Computed values

1. YLuO$_3$ [No. 156], uniaxial [11-20] strain of -1%: PBE total energy per atom referenced to zero strain 0.241 meV per atom, uniaxial stress (+ tensile, − compressive) -0.559 GPa
2. Cd$_3$Pd [No. 221], +3% strain along the [001] axis, no transverse cell relaxation: PET-OMAD-S (machine-learned potential) total energy per atom referenced to zero strain 7.157 meV per atom, uniaxial stress (+ tensile, − compressive) 3.678 GPa
3. ordered Ta$_{0.5}$Nb$_{0.5}$N [No. 5], +1% biaxial strain in (010), no Poisson relaxation: PET-MAD-S 1.6 (machine-learned potential) total energy per atom referenced to zero strain 4.534 meV per atom, mean in-plane stress σ$_∥$ (positive = tensile) 6.237 GPa
4. Sn$_5$MgO$_6$ [No. 99], (001) plane strained biaxially by -1.2%: PBE+D3(BJ) total energy per atom referenced to zero strain 2.895 meV per atom, mean in-plane stress σ$_∥$ (positive = tensile) -2.115 GPa
5. TlCuBa$_2$O$_5$ (Tl-1201), (001) plane strained biaxially by +3%: PBE total energy per atom referenced to zero strain 11.51 meV per atom, mean in-plane stress σ$_∥$ (positive = tensile) 3.630 GPa
6. ZrCoBi [F-43m], +1.5% uniaxial strain along [110]: PBEsol total energy per atom referenced to zero strain 2.116 meV per atom, uniaxial stress (+ tensile, − compressive) 2.385 GPa
7. CuVO$_4$ [No. 74], +3% strain along the [001] axis, no transverse cell relaxation: PET-OMat-S (machine-learned potential) total energy per atom referenced to zero strain 1.123 meV per atom, uniaxial stress (+ tensile, − compressive) 0.927 GPa
8. AlCuTe$_2$, two-dimensional structure, +6% in-plane uniaxial strain perpendicular to the shortest lattice vector: PET-MAD-S 1.6 (machine-learned potential) total energy per atom referenced to zero strain 19.92 meV per atom, uniaxial stress as force per unit width (positive for tension) 2.433 N/m
9. MgZnO2 [R-3m], +2.25% biaxial strain in the (0001) plane: SevenNet-l3i5 (machine-learned potential) total energy per atom referenced to zero strain 9.489 meV per atom, mean in-plane stress σ$_∥$ (positive = tensile) 6.688 GPa
10. W$_4$Ti$_3$ [No. 69], +1.6% strain along the [001] axis, no transverse cell relaxation: EAM (force field) total energy per atom referenced to zero strain 4.058 meV per atom, uniaxial stress (+ tensile, − compressive) 4.763 GPa
11. PbO [No. 31], (010) plane strained biaxially by -1.6%: LDA (remark: doubtful) total energy per atom referenced to zero strain 4.914 meV per atom, mean in-plane stress σ$_∥$ (positive = tensile) -2.812 GPa
12. K$_2$SbNbO$_6$ [No. 123], (001) plane strained biaxially by -0.8%: PET-OMAD-S (machine-learned potential) total energy per atom referenced to zero strain 2.094 meV per atom, mean in-plane stress σ$_∥$ (positive = tensile) -3.382 GPa
13. NiCu3 [Pmmm], -1.2% biaxial strain in the (001) plane: MEAM (force field) total energy per atom referenced to zero strain 2.943 meV per atom, mean in-plane stress σ$_∥$ (positive = tensile) -3.424 GPa
14. InTe [No. 12], +1.5% biaxial strain in (001), no Poisson relaxation: PBE+D3 (remark: doubtful: it relaxed to a cell whose proportions differ from the given one's by over 8%) total energy per atom referenced to zero strain 4.100 meV per atom, mean in-plane stress σ$_∥$ (positive = tensile) 1.260 GPa
15. CuBiSeO [No. 129], -3% biaxial strain in (110), no Poisson relaxation: PET-OMat-S (machine-learned potential) total energy per atom referenced to zero strain 18.02 meV per atom, mean in-plane stress σ$_∥$ (positive = tensile) -5.921 GPa
16. GeO$_2$ [No. 20], (001) plane strained biaxially by +2%: PET-MAD-S 1.6 (machine-learned potential) total energy per atom referenced to zero strain 2.668 meV per atom, mean in-plane stress σ$_∥$ (positive = tensile) 1.333 GPa